First-principles data

| Crystal | Symmetry | Case | Method | Result |
|---|---|---|---|---|
| K$_3$Nb$_3$O$_6$(BO$_3$)$_2$ | P31m, trigonal | - | r2SCAN, of the electrons alone, at long wavelengths | refractive index 2.020; birefringence 0.021 |
| ZnAlBO$_4$ | I$\bar{4}$, tetragonal | - | hybrid DFT (HSE06) | formation energy -2.5 eV/atom |
| NaCo2As2 | I4/mmm, tetragonal | - | phonons alone in r2SCAN, at 300 K | mean free path of electrons at 300 K in r2SCAN 6.7 nm |
| BaSrTi2N4 | P4mm | - | hybrid DFT (HSE06) | calculated band gap 1.9 eV |
| Rh$_6$BiSbAs$_3$ | P$\bar{6}$m2, hexagonal | - | DFT (r2SCAN) | formation energy -0.4 eV/atom |
| Pt$_3$Al$_5$Si | P3m1, trigonal | - | DFT (r2SCAN) | density 8.20 g/cm³; energy above competing phases 14 meV/atom; cohesive energy 5.32 eV/atom; states at Fermi level 0.34 per eV per atom |
| LaRh$_2$Ge$_2$ | I4/mmm, tetragonal | - | DFT (PBEsol) | phonon-limited resistivity at 300 K along the best direction 14.96 μΩ cm; ratio of the highest to the lowest resistivity by direction 2.59; phonon-limited resistivity at 77 K by Ziman's formula 4.23 μΩ cm; rise of the phonon-limited resistivity with temperature at 300 K 0.36 % per K; Drude lifetime of the electrons at 300 K 12.3 fs; plasma energy in PBEsol 3.96 eV |
| ordered HgWTe$_{0.5}$Se$_{1.5}$ | P3m1, trigonal | nonmagnetic calculation | r2SCAN+rVV10 | volume 23 Å³/atom |
| K$_6$CdTe$_4$ | P6$_3$mc, hexagonal | - | r2SCAN+rVV10 | static dielectric constant 7 |
| KCdAs | P4/nmm, tetragonal | - | r2SCAN+rVV10 | density-of-states mass of the electrons 0.11 mₑ; electron mass in the lightest direction 0.10 mₑ; electron mass in the heaviest direction 0.16 mₑ; electrons' distance to the next band at their edge 0.34 eV; density-of-states mass of the holes 2.89 mₑ; hole mass in the lightest direction 0.34 mₑ |
| Li3MgCd2As3 | I-4m2 | - | r2SCAN+rVV10 | density 4.56 g/cm³; energy above competing phases 2 meV/atom; cohesive energy 2.73 eV/atom |
| AuGa4 | Im-3m | - | r2SCAN, from the optical spectrum | plasma energy of the free electrons 8.47 eV |
| SmInSe$_2$ | R$\bar{3}$m, rhombohedral | - | r2SCAN+rVV10 | volume 29 Å³/atom |
| Li3NbO4 | I-43m | - | PBE0 | magnetic moment 0.0 μB/atom |
| Rb2ZnO2 | I4/mmm | - | r2SCAN+rVV10 | density 3.98 g/cm³; energy above competing phases 41 meV/atom; cohesive energy 3.24 eV/atom |
| CaGa$_2$Br$_5$Cl | P2$_1$2$_1$2$_1$, orthorhombic | - | DFT (r2SCAN) | formation energy -1.4 eV/atom |
| Sc$_2$TiN$_3$ | I4/mmm, tetragonal | - | DFT (r2SCAN) | density 4.67 g/cm³; energy above competing phases 22 meV/atom; cohesive energy 6.60 eV/atom; states at Fermi level 0.23 per eV per atom |
| ZrTe$_2$ | P6$_3$mc, hexagonal | - | r2SCAN+D4 | volume 32 Å³/atom |
| Na$_2$AuSb | Cmcm, orthorhombic | - | PET-OMAD | rise of pressure for each kelvin at fixed volume and 300 K by a learned potential 2.22 MPa/K |
| LaNi5Sb3 | Pnma | - | DFT (r2SCAN) | formation energy -0.4 eV/atom |
| GeAs$_2$ | Pmc2$_1$, orthorhombic | - | r2SCAN with independent particles and optB86b-vdW's gap | electronic permittivity by independent particles 13.89; spread of the onset of absorption between polarisations 0.31 eV |
| NaBaIrH$_6$ | F$\bar{4}$3m, cubic | - | r2SCAN, Reuss's bound at 300 K | Reuss bulk modulus at 300 K by r2SCAN 31.4 GPa |
| LiAlSi$_2$S$_6$ | C222, orthorhombic | - | r2SCANh | formation energy -1.0 eV/atom |
| spinel ZnAl$_2$S$_4$ | - | - | DFT (r2SCAN) | electron effective mass 0.45 m_e |